| Compound | Space group | Case | Method | Remark | Result |
|---|---|---|---|---|---|
| SrScPt₂Zn | I4̄m2, tetragonal | neutral interstitial oxygen atom (Oᵢ), calculated in a cell of 25 atoms | r²SCAN | - | largest shift of a host atom 0.227 Å |
| ScFe₆Sn₆ | P6/mmm, hexagonal | bismuth at the tin position (BiSn) (site 3 of 3), sublattice concentration 1/18 | SCAN+rVV10 | - | density of states within about 0.4 eV of the Fermi level 0.486 states/eV per atom; spin polarisation near the Fermi level -21.03 %; net spin moment of the cell 41.79 μB; largest spin moment on one atom 2.535 μB |
| Ta₂NbMoCo₁₂ | C2, monoclinic | - | LDA | - | density of states within about 0.4 eV of the Fermi level 1.023 states/eV per atom |
| MgHfSb | P4/nmm | (001) surface, 14.7 Å film | r²SCAN | - | surface energy 0.60 J/m² |
| K2ZrF6 | C2/c | (110) surface, 11.3 Å film | r²SCAN | - | ionization potential 7.51 eV |
| CsAg₃F₆ | P1, triclinic | cadmium at the silver position (CdAg) (site 1 of 3), sublattice concentration 1/9 | r²SCAN | doubtful: the cells may be in different spin or electronic states, so their differences needn't come from the stated change | calculated widest gap near the Fermi level 1.623 eV; calculated gap between filled and empty levels 0.129 eV |
| delafossite AgAlO₂ | R3̄m, rhombohedral | copper at the aluminum position (CuAl), sublattice concentration 1/7 | r²SCAN | - | substitution energy 6.80 eV |
| GaAl₇P₃As₅ | Pm, monoclinic | - | HLE17 | - | calculated widest gap near the Fermi level 2.479 eV; calculated gap between filled and empty levels 2.479 eV |